Simulation summary

With r2SCAN, we obtain for P at the C position neighboring Mg at the Si position in 4H-silicon carbide (4H polytype, charge -1, on the C site with 4 Si at 1.89 Å and the Si site with 4 C at 1.88 to 1.89 Å) (remark: such values missed their lab check; the frozen core may make Si's shifts 10 to 20% too large) an average change in silicon 2p binding energy from its perfect-crystal value for 3 atoms 2.8 Å from the defect center (initial-state approximation) of -0.38 eV, an average change in silicon 2p binding energy from its perfect-crystal value for 3 atoms 3.2 Å from the defect center (initial-state approximation) of -0.62 eV and an average change in silicon 2p binding energy from its perfect-crystal value for 3 atoms 3.7 Å from the defect center (initial-state approximation) of -0.61 eV.